rhombohedral aluminum hafnium zirconium carbide Al4HfZrC5 (space group R3m), Hf_{Al}^{×} (site 2 of 4), 33-atom host supercell | GGA-PBEsol | mean density of states in a window of roughly ±0.4 eV centred on E_F: 0.116 states/eV per atom
rhombohedral cadmium zinc oxide CdZnO2 (space group R3m), P_{O} (next to 1 Cd and 3 Zn), 25% P doping | r²SCAN (remark: doubtful) | net spin magnetic moment per cell: 0.221 μ_B | largest atomic spin magnetic moment: 0.099 μ_B